Simulation summary

V5Mo4Pd [P4/mmm] by r2SCAN => worst-axis resistivity scaling figure of merit ρ$_{0}$ × λ 18.3 ×10⁻¹⁶ Ω m², spin polarization P of the electric current -12 %
Al$_{6}$ThY [P-6m2] by r2SCAN => worst-axis resistivity scaling figure of merit ρ$_{0}$ × λ 60.0 ×10⁻¹⁶ Ω m²
CeRuSi [P4/nmm] by r2SCAN => worst-axis resistivity scaling figure of merit ρ$_{0}$ × λ 16.7 ×10⁻¹⁶ Ω m², spin polarization P of the electric current -28 %
Ta2Co2Au [P4/mbm] by r2SCAN => worst-axis resistivity scaling figure of merit ρ$_{0}$ × λ 21.6 ×10⁻¹⁶ Ω m²
In$_{3}$Pt$_{5}$ [Cmmm] by r2SCAN => worst-axis resistivity scaling figure of merit ρ$_{0}$ × λ 30.3 ×10⁻¹⁶ Ω m²
Y3Pt3Ga8 [C2/m] by r2SCAN => worst-axis resistivity scaling figure of merit ρ$_{0}$ × λ 45.5 ×10⁻¹⁶ Ω m²
TbCd3 [Cmcm] by r2SCAN => worst-axis resistivity scaling figure of merit ρ$_{0}$ × λ 20.9 ×10⁻¹⁶ Ω m²
Ag$_{2}$In$_{3}$Sr [C2/m] by r2SCAN => worst-axis resistivity scaling figure of merit ρ$_{0}$ × λ 41.2 ×10⁻¹⁶ Ω m²
GeNiY [Imm2] by r2SCAN => worst-axis resistivity scaling figure of merit ρ$_{0}$ × λ 51.4 ×10⁻¹⁶ Ω m²
Ag$_{5}$Ca$_{6}$Ge [Cmmm] by r2SCAN => worst-axis resistivity scaling figure of merit ρ$_{0}$ × λ 19.3 ×10⁻¹⁶ Ω m²
SiZr$_{3}$ [Pnma] by r2SCAN => worst-axis resistivity scaling figure of merit ρ$_{0}$ × λ 35.3 ×10⁻¹⁶ Ω m²
As$_{2}$MgPt$_{7}$ [I4/mmm] by r2SCAN => worst-axis resistivity scaling figure of merit ρ$_{0}$ × λ 14.2 ×10⁻¹⁶ Ω m²
AlLa$_{2}$Sn$_{2}$ [Immm] by r2SCAN => worst-axis resistivity scaling figure of merit ρ$_{0}$ × λ 47.6 ×10⁻¹⁶ Ω m², spin polarization P of the electric current -10 %
IrTaY [Imma] by r2SCAN => worst-axis resistivity scaling figure of merit ρ$_{0}$ × λ 15.9 ×10⁻¹⁶ Ω m²
BaCuGe$_{2}$Mg [I-4m2] by r2SCAN => worst-axis resistivity scaling figure of merit ρ$_{0}$ × λ 24.2 ×10⁻¹⁶ Ω m²
FeIr$_{6}$Ru$_{2}$ [C2/m] by r2SCAN => worst-axis resistivity scaling figure of merit ρ$_{0}$ × λ 15.2 ×10⁻¹⁶ Ω m²
MoU$_{2}$ [Fmmm] by r2SCAN => worst-axis resistivity scaling figure of merit ρ$_{0}$ × λ 16.5 ×10⁻¹⁶ Ω m²
Ag$_{6}$AlF$_{8}$ [P-3m1] by r2SCAN => worst-axis resistivity scaling figure of merit ρ$_{0}$ × λ 126 ×10⁻¹⁶ Ω m²
Al$_{2}$Au$_{2}$Cu$_{5}$ [C2/m] by r2SCAN => worst-axis resistivity scaling figure of merit ρ$_{0}$ × λ 16.1 ×10⁻¹⁶ Ω m²
Ba$_{2}$InIr$_{2}$ [C2/c] by r2SCAN => worst-axis resistivity scaling figure of merit ρ$_{0}$ × λ 48.7 ×10⁻¹⁶ Ω m²
Fe2GeSi [P4/mmm] by r2SCAN => worst-axis resistivity scaling figure of merit ρ$_{0}$ × λ 28.4 ×10⁻¹⁶ Ω m²
BiLa$_{5}$Sn$_{2}$ [I4/mcm] by r2SCAN => worst-axis resistivity scaling figure of merit ρ$_{0}$ × λ 80.0 ×10⁻¹⁶ Ω m², spin polarization P of the electric current 59 %
In$_{5}$La$_{3}$Pd [P-62m] by r2SCAN => worst-axis resistivity scaling figure of merit ρ$_{0}$ × λ 41.9 ×10⁻¹⁶ Ω m²
AgSc$_{2}$Sn$_{4}$ [I4/mmm] by r2SCAN => worst-axis resistivity scaling figure of merit ρ$_{0}$ × λ 17.0 ×10⁻¹⁶ Ω m²
PdRhSbSnSr [P4/nmm] by r2SCAN => worst-axis resistivity scaling figure of merit ρ$_{0}$ × λ 12.6 ×10⁻¹⁶ Ω m²
CuGa$_{2}$LaPd$_{4}$ [R-3m] by r2SCAN => worst-axis resistivity scaling figure of merit ρ$_{0}$ × λ 22.5 ×10⁻¹⁶ Ω m²
AgSe$_{3}$Te [C2/m] by r2SCAN+rVV10 => worst-axis resistivity scaling figure of merit ρ$_{0}$ × λ 820 ×10⁻¹⁶ Ω m²
GeSc$_{5}$Te$_{4}$ [I4/m] by r2SCAN => worst-axis resistivity scaling figure of merit ρ$_{0}$ × λ 22.6 ×10⁻¹⁶ Ω m²
LaMgAg2Au4 [R-3m] by r2SCAN => worst-axis resistivity scaling figure of merit ρ$_{0}$ × λ 22.3 ×10⁻¹⁶ Ω m²
MoNi2Pt2 [C2/m] by r2SCAN => worst-axis resistivity scaling figure of merit ρ$_{0}$ × λ 15.9 ×10⁻¹⁶ Ω m²
Ag$_{5}$Cu [C2/m] by r2SCAN => worst-axis resistivity scaling figure of merit ρ$_{0}$ × λ 9.21 ×10⁻¹⁶ Ω m²
CoNbNi$_{6}$ [C2/m] by r2SCAN => worst-axis resistivity scaling figure of merit ρ$_{0}$ × λ 17.9 ×10⁻¹⁶ Ω m², spin polarization P of the electric current 39 %